X2-Y2SiO5 by DFT-r2SCAN → density 4.43 g/cm³, energy above competing phases -36 meV/atom, cohesive energy 7.04 eV/atom [lab value: density = 4490 kg/m³ (I2/a setting)]
Er2CoGe2 (space group C2/m) by DFT-r2SCAN → density 9.39 g/cm³, energy above competing phases 15 meV/atom, states at Fermi level 0.50 per eV per atom
spinel CuCrTiS4 (space group Imma) by DFT-r2SCAN → density 3.95 g/cm³, energy above competing phases -15 meV/atom, cohesive energy 4.56 eV/atom, states at Fermi level 0.03 per eV per atom [lab value: CuCrTiS4 (spinel, Fd-3m): density = 3.93 g/cm³ (X-ray density)]
TiTaN (titanium tantalum nitride) (space group P4/nmm) by DFT-PBEsol → density 10.82 g/cm³, energy above competing phases 61 meV/atom, states at Fermi level 0.44 per eV per atom
Hf2SnC MAX phase (space group P63/mmc) by DFT-r2SCAN → density 11.69 g/cm³, energy above competing phases -24 meV/atom, cohesive energy 6.73 eV/atom, states at Fermi level 0.37 per eV per atom [lab value: density = 11.8 g/cm³ (theoretical density from lattice parameters)]
Sc4NbN5 (space group I4/m) by DFT-r2SCAN → density 5.13 g/cm³, energy above competing phases 36 meV/atom, cohesive energy 6.67 eV/atom, states at Fermi level 0.25 per eV per atom
Mg2Ge3O8 (space group P63mc) by DFT-r2SCAN → density 4.91 g/cm³, energy above competing phases 47 meV/atom, cohesive energy 5.06 eV/atom
orthorhombic CaMoO3 by r2SCAN+U → density 5.10 g/cm³, energy above competing phases 6 meV/atom [lab value: density = 5.171 g/cm³ (perovskite type, X-ray cell volume)]